DFT results

compound	system	method	remark	distance from the attacked S to the leaving S [Å]	distance from the attacked S to the molecule's F [Å]	distance from the molecule's F to the transferred H [Å]	distance from the leaving S to the transferred H [Å]
a-GeS2	reaction S-S + HF → S-F + H-S of one molecule with one S-S bond, at one 2.06 Å bond picked for a low transition state, with the attacked S bonded to 2 S, and the leaving S to 1 S and 1 Ge at an angle of 96° to the bond, in the product	r2SCAN+rVV10	a learned potential made the glass	2.92	1.64	5.16	1.35